(101) surface of α-cristobalite SiO$_{2}$ with 4.9 Q³ silanols/nm², band of the skeletal bend at C bonded to three C and N (mixed with the skeletal bend at Mo bonded to three N and O; rock of CH3 bonded to C; the 2nd highest in wavenumber of 3 such; one mode per cell) at the reacting site after the step O-H* + Mo(NtBu)2(NMe2)2 → O-Mo(NtBu)2(NMe2)* + HNMe2, cell area 1.6 nm² / rev-vdW-DF2 (remark: not checked against measurements; the product may have lower forms) / surface-normal component of the infrared intensity per cell: 0.7 km/mol
otherwise hydrogen-terminated Si(110) surface, band of the bend of SiH bonded to Ge and two Si (2 modes per cell) at the reacting site before the step Cl* + H* → HCl(g) (at two bonded surface atoms (Ge-Cl and Ge-H)), cell area 1.3 nm² / DFT (PBEsol) (remark: not checked against measurements) / surface-normal component of the infrared intensity per cell: 1.3 km/mol
hydroxylated m-HfO$_{2}$($\bar{1}$11) surface (OH coverage: 2.3 nm⁻² terminal, 2.3 nm⁻² bridging), band of the rock of CH3 bonded to Si (the lower in wavenumber of 2 such; one mode per cell) at the reacting site after the step O-H* + SiMe2(NMe2)2 → O-SiMe2(NMe2)* + HNMe2, cell area 1.3 nm² / DFT (PBEsol) (remark: not checked against measurements; the product may have lower forms; rough, from few k-points) / total in-plane IR intensity per cell (both components added): 1.4 km/mol
bare β-Si3N4(0001), band of the Si-N stretch of N bonded to Hf and two Si (mixed with the Hf-N stretch of N bonded to Hf and two Si; skeletal bend at Si bonded to four N; one mode per cell) at the reacting site after the step Hf(NEtMe)4 → Hf(NEtMe)3* + NEtMe*, 1.5 nm² cell / r2SCAN+rVV10 (remark: not checked against measurements; the product may have lower forms; less sure, as it couples to atoms that were held) / surface-normal component of the infrared intensity per cell: 70 km/mol